{"compound": "Cmcm SnSe(010) on P63/mmc SrIn2P2(0001)", "method": "r²SCAN+rVV10", "work of separation [J/m²]": 0.858, "shortest distance across [Å]": 2.66, "interface dipole [eV]": -0.556}
{"compound": "hexagonal Ti2InN (0001)/cubic Si (100) interface", "method": "r²SCAN+rVV10", "shortest distance across [Å]": 2.49, "interface dipole [eV]": 0.248}
{"compound": "orthorhombic YGe (001)/tetragonal Cu2ZnGeS4 (110) interface", "method": "r²SCAN+rVV10", "shortest distance across [Å]": 2.43, "interface dipole [eV]": -1.20}
{"compound": "Fm-3m Au(110) on R-3 CaSnO3(01-12)", "method": "r²SCAN+rVV10 with HSE06 band edges", "remark": "this method failed a lab check: a barrier's change between two metals on one substrate", "electron barrier [eV]": 1.71, "hole barrier [eV]": 3.09}
{"compound": "orthorhombic VB (010)/orthorhombic Ba2ZnAs2 (010) interface", "method": "r²SCAN+rVV10 with HSE06 band edges", "remark": "this method failed a lab check: a barrier's change between two metals on one substrate", "electron barrier [eV]": 0.117, "hole barrier [eV]": 0.999}
{"compound": "tetragonal Ta2B (101)/trigonal BaMg2As2 (0001) interface", "method": "r²SCAN+rVV10 with HSE06 band edges", "remark": "this method failed a lab check: a barrier's change between two metals on one substrate", "electron barrier [eV]": 0.175, "hole barrier [eV]": 1.40}
{"compound": "F-43m BeSe(110) on P-3m1 La2O3(01-11)", "method": "r²SCAN+rVV10 with HSE06 band edges", "valence offset (film less substrate) [eV]": 1.20, "conduction offset (film less substrate) [eV]": -0.738}
{"compound": "bcc Cr (110)/bixbyite-type Pr2O3 (110) interface", "method": "r²SCAN+rVV10", "remark": "this method failed a lab check: work of separation", "work of separation [J/m²]": 1.66}